Computed values

Task: estimate the RPBE result for the (2 1 1) surface plane of RaPd₂P₄ (space group I4/mmm, No. 139) (remark: on (211), S next to Ra, H to P).
Answer: dissociative adsorption barrier of gas-phase H₂S (RPBE) 0.09 eV, dissociation barrier of adsorbed H₂S (RPBE) 0.33 eV, RPBE energy of the H₂S dissociation transition state relative to the gas-phase molecule and clean surface 0.092 eV and RPBE dissociative adsorption energy of H₂S (adjacent fragments) 0.02 eV